First-principles data

Task: estimate the r²SCAN result for the (100) face of Al<sub>2</sub>BP<sub>3</sub> (space group Imm2) (3.6 Å thick film).
Answer: surface energy 0.8 J/m²

Q: What does r²SCAN give for TiNbWCo9 (space group No. 38)?
A: The density of states within about 0.4 eV of the Fermi level is 0.816 states/eV per atom.

Q: What does GGA-PBEsol give for the (010) face of InTi<sub>5</sub> (space group Amm2) (4.4 Å thick film)?
A: The surface energy is 1.8 J/m².

Task: estimate the DD-r²SCANH result for ZnCd<sub>2</sub>MgSe<sub>4</sub> (space group P-42m).
Answer: calculated widest gap near the Fermi level 2.600 eV and calculated gap between filled and empty levels 2.600 eV